Computed values

[DFT (r2SCAN)] Sm(OH)2Cl (Pnma): highest longitudinal-optic (LO) polar mode frequency = 3734 cm⁻¹